P at the symmetric Σ7 [$\bar{1}$11] tilt grain boundary on the (321) plane in bcc Mo, most stable site, one solute atom per 0.93 nm² / r2SCAN / smallest P-Mo spacing around the P solute 2.44 Å / Bader charge of the phosphorus solute -1.11 e / atomic volume of the P solute (Voronoi) 14.3 Å^3
phosphorus at the coincidence-lattice interface of molybdenum (110) with the nitrogen-terminated (111) face of TiN, most stable site, one solute atom per 0.98 nm², matched at 14:13 surface cells, rotated by 0.8°, TiN strained by 0.2% and -2.7% / r2SCAN (remark: an idealized interface, with no sites tried inside the TiN) / smallest P-Mo spacing around the P solute 2.57 Å / Bader charge of the phosphorus solute -1.04 e / atomic volume of the P solute (Voronoi) 15.5 Å^3